Simulation summary

[PBE0-D3(BJ)//ωB97X-D3(BJ)] the gas-phase dissociative ionization e⁻ + Al(O)Me → AlMe + O⁺ + 2 e⁻ (remark: not checked against measurements): thermochemical threshold energy at 0 K = 18.88 eV
[binary-encounter-Bethe (BEB) theory on Hartree-Fock orbitals with an ωB97M-V threshold] gaseous BF2Br, name: bromodifluoroborane (remark: not checked against measurements): total electron-impact ionization cross section at 12 eV = 0.0355 Å², total electron-impact ionization cross section at 15 eV = 0.653 Å², total electron-impact ionization cross section at 20 eV = 1.84 Å², total electron-impact ionization cross section at 30 eV = 3.94 Å², total electron-impact ionization cross section at 50 eV = 5.94 Å², total electron-impact ionization cross section at 70 eV = 6.56 Å²
[DD-PBE0] interstitial H in amorphous Ga-Zn oxide (Ga:Zn = 2:1), mean over sites (remark: a learned potential made the glass; not checked against measurements): transition level below conduction band (+1/-1) = 0.36 eV, transition level below conduction band (+1/-1, after any downhill hop at each charge) = 0.34 eV, transition level below conduction band (+1/-1, counting only the hydride at -1) = 0.26 eV
[DD-RSH-CAM] γ-InSe [R3m, rhombohedral], boron dopant on a selenium site, site 3a, first coordination shell 3 × In, average site–In distance 2.65 Å: highest stable charge = 0.00 e, lowest stable charge = -1 e
[r2SCAN-D4//ωB97X-D3(BJ)] the gas-phase ion-pair formation e⁻ + Nb(OEt)2 → Nb(OEt)⁺ + OEt⁻ + e⁻ (remark: not checked against measurements): thermochemical threshold energy at 0 K = 9.51 eV
[r2SCAN+rVV10] AlMe2Cl adsorbed on hydroxylated α-Al2O3(0001), with 5.1 terminal OH and 5.1 bridging OH per nm², molecularly adsorbed at 0.73 per nm² (remark: not checked against measurements; counts from the monomer, though the vapour can be largely dimers): adsorption energy (negative if bound) = -1.89 eV
[r2SCAN+rVV10] clean (-111) facet of m-HfO2, ligand transfer O* + COF2 → O-COF* + F*, which hands F to a top Hf atom (originally bonded to 6 O), 1.31 nm² slab cell (remark: not checked against measurements): adsorption energy before reaction (negative if bound) = -0.85 eV, reaction energy (from the separated reactants to the product) = -3.14 eV
[RPBE on rescaled PBEsol geometries] cubic Ir [Fm-3m, cubic], kink in the B step (close-packed, with a triangular microfacet) on the (111) surface, non-reconstructed (9 11 5) vicinal model, 6.8 Å between kinks, 7.8 Å terraces (remark: the same calculation in r2SCAN+rVV10 missed its lab check; not converged with the slab's thickness or the k-mesh): kink formation energy = 307 meV, mean distance between thermal kinks (estimated at 25 °C for independent kinks) = 21000 nm, mean distance between thermal kinks (estimated at 200 °C for independent kinks) = 250 nm, mean distance between thermal kinks (estimated at 400 °C for independent kinks) = 27 nm
[harmonic transition-state theory on rev-vdW-DF2] reaction Ti(CH3CH(CH3)O)3(CH3C(CH3)O)* → Ti(CH3CH(CH3)O)3* + CH3C(CH3)O* on N/Ti-terminated TiN(100) (remark: this method missed its lab check on barriers): log10 of the forward rate constant in s⁻¹ (200 °C) = -0.9, log10 of the forward rate constant in s⁻¹ (300 °C) = 2.1, log10 of the forward rate constant in s⁻¹ (400 °C) = 4.2, log10 of the backward rate constant in s⁻¹ (300 °C, per site at unit coverages) = 9.5
[HSE06 ΔSCF on r2SCAN+rVV10 geometries] amorphous SiO2 with 4.1 OH per nm², surface O atom (bonded to Si, and to Mg of the adsorbate; accepting an H bond from O; 0.2 Å below the adsorbate-free surface's top heavy atom) beside the adsorbed product of the step O-H* + O-Mg(C5H5)* → (O)2Mg* + CpH (earlier: MgCp2 binds at O-H and loses Cp as CpH), coverage 0.69 per nm² (remark: its lab check passed, but had no case like this; one small patch, and a learned potential made the glass; the surface is metastable, as it has a lower form; the product may have lower forms): core-level O 1s binding energy (from the vacuum level of the adsorbate-free surface, calibrated to one measured line) = 536.60 eV, core-level O 1s binding-energy shift (relative to the substrate's own line) = -1.57 eV
[r2SCAN] non-crystalline In–Ga–Zn oxide with [In]:[Ga]:[Zn] = 1:4:1, O atom (neighbours Ga at 1.91 Å (which has 4 O), Ga at 2.16 Å (5 O), In at 2.21 Å (5 O), In at 2.23 Å (6 O); 3.27 Å from the defect) at an O vacancy (charge +1; the missing O was bonded to 1 In, 2 Ga and 1 Zn; nearest metals In at 2.1 Å, Ga at 2.4 Å, Zn at 2.6 Å, Ga at 2.8 Å and Zn at 3.2 Å) (remark: not checked against measurements; a learned potential made the glass; this form is never the stable one in HSE06): isotropic ¹⁷O hyperfine coupling = -93.0 MHz, principal ¹⁷O hyperfine value (smallest in size) = -73.0 MHz, principal ¹⁷O hyperfine value (middle in size) = -74.0 MHz, principal ¹⁷O hyperfine value (largest in size) = -132 MHz
[rev-vdW-DF2] splitting of surface-bound SiF into adsorbed fluorine and silicon atoms on Si-terminated tetragonal MoSi2(112) (remark: the surface itself rearranges): F-Si distance in the transition state (breaking bond) = 1.80 Å, magnitude of the transition state's imaginary frequency (rigid slab) = 177 cm-1, net Bader charge on the adsorbate in the transition state = -0.32 e, zero-point correction to the forward barrier = -0.04 eV
[LDA] wurtzite AlN with Mg on 16.7% of the cation sites and Ta on 8.33% of the cation sites, (0001) film at -1% biaxial strain, one quasi-random Al36Mg8Ta4N48 cell (remark: not checked against measurements): lattice constant a = 3.132 Å, lattice constant c = 5.027 Å
[ωB97X-D3(BJ)] gaseous CrCl2⁻, sextet, anion of: chromium dichloride: zero-point energy = 0.048 eV
[transition-state theory on rev-vdW-DF2//r2SCAN+rVV10] W(110) (clean surface), reaction Hf(NEtMe)4 → Hf(NEtMe)3* + NEtMe* (Hf(NEtMe)4 = tetrakis(ethylmethylamido)hafnium) at a full inhibitor layer of butanethiol (bound by BuSH → C4H9* + S* + ½ H2; 2.7 per nm²), 10 Pa gas pressure, 1.48 nm² cell (remark: not checked against measurements; its electronic state is in doubt; the inhibitors move aside, over an unknown barrier; with estimated vibrations): log10 of the rate constant of the reaction from the adsorbed state in s⁻¹ (250 °C) = -12.2
[rev-vdW-DF2] SiO adsorbed on Si-terminated MnP-type RhSi(011) (axes b < a < c) (remark: this method missed its lab check on binding energies): harmonic free energy of adsorption at 10 Pa (200 °C) = -1.74 eV, harmonic free energy of adsorption at 10 Pa (300 °C) = -1.49 eV, harmonic free energy of adsorption at 10 Pa (400 °C) = -1.24 eV